First-principles data

1. monoclinic C₈H₄P₂ (space group P2₁/c): HSE06+D3 mean distance between the P site and its first-shell neighbors 1.540 Å
2. trigonal S₂TiV (space group P3̄1m): DFT (r2SCAN) formation enthalpy -1.3 eV atom⁻¹